Computed values

1. HfAg2S2Se in C2/m, no. 12, uniaxially strained by -2% along [010]: GGA-PBEsol V/N 22 A^3/atom
2. C5FeO5 in C2/c, -2% biaxial strain in the (001) plane: HISS calculated band gap 5.4 eV